{"formula": "hexagonal Ni3Si", "sg": "P63/mmc, #194", "case": "(10-10)-oriented surface, no spin", "xc": "r2SCAN", "specific surface energy [J/m2]": 2.07}
{"formula": "Cu4Te5S", "sg": "Pmmn", "case": "(010) surface", "xc": "r2SCAN", "specific surface energy [J/m2]": 0.23}
{"formula": "orthorhombic Cu2Ga2Pt3", "sg": "Ibam, #72", "case": "(021)-oriented surface", "xc": "r2SCAN", "specific surface energy [J/m2]": 1.43}
{"formula": "tetragonal GeLaSe", "sg": "P4/nmm, #129", "case": "(001)-oriented surface", "xc": "r2SCAN", "specific surface energy [J/m2]": 0.34}
{"formula": "orthorhombic Al2N4TaV", "sg": "Pmmn, #59", "case": "(001)-oriented surface", "xc": "r2SCAN", "specific surface energy [J/m2]": 2.31}
{"formula": "trigonal GeO15Sn12Sr4", "sg": "P3, #143", "case": "(11-20)-oriented surface", "xc": "r2SCAN", "specific surface energy [J/m2]": 0.31}
{"formula": "triclinic Al3O6V", "sg": "P-1, #2", "case": "(1-10)-oriented surface", "xc": "r2SCAN+U", "specific surface energy [J/m2]": 1.70}
{"formula": "B20 GaPt", "case": "(201)-oriented surface", "xc": "r2SCAN", "specific surface energy [J/m2]": 1.34}
{"formula": "tetragonal Ba3O5Sn", "sg": "P4/mmm, #123", "case": "(100)-oriented surface", "xc": "r2SCAN", "specific surface energy [J/m2]": 0.89}
{"formula": "Ba2BiGaO6", "sg": "Fm-3m", "case": "(100) surface", "xc": "r2SCAN+rVV10", "specific surface energy [J/m2]": 1.26}
{"formula": "orthorhombic Ba3CsLi3Pt3", "sg": "Cmcm, #63", "case": "(010)-oriented surface", "xc": "r2SCAN+rVV10", "specific surface energy [J/m2]": 0.10}
{"formula": "monoclinic Be24GeTe32Zn7", "sg": "Cm, #8", "case": "(010)-oriented surface", "xc": "r2SCAN", "specific surface energy [J/m2]": 0.33}
{"formula": "tetragonal CaO16Pb3W4", "sg": "P-4, #81", "case": "(101)-oriented surface", "xc": "r2SCAN", "specific surface energy [J/m2]": 0.40}
{"formula": "Zr3O3N2", "sg": "P-1", "case": "(1-11) surface", "xc": "PBEsol", "specific surface energy [J/m2]": 1.04}
{"formula": "La3GaC", "sg": "Pnma", "case": "(010) surface", "xc": "PBEsol", "specific surface energy [J/m2]": 0.83}
{"formula": "triclinic InLiS5Zn3", "sg": "P1, #1", "case": "(111)-oriented surface", "xc": "r2SCAN", "specific surface energy [J/m2]": 0.59}